Q: What does ωB97X-D3(BJ) give for gaseous WF4(NH2)⁻ (triplet, anion of: amidotetrafluorotungsten)?
A: The maximum F-W-N angle is 118 °.

Task: estimate the ωB97X-D3(BJ) result for gaseous WF5(NEt2) (name: (diethylamido)pentafluorotungsten).
Answer: maximum F-W-N angle 180 °

Q: What does ωB97X-D3(BJ) give for gaseous WOF4(NHMe2) (name: (dimethylamine)tetrafluorooxotungsten)?
A: The maximum F-W-N angle is 82 °, the fluorine–tungsten–oxygen angle is 100 ° and the nitrogen–tungsten–oxygen angle is 176 °.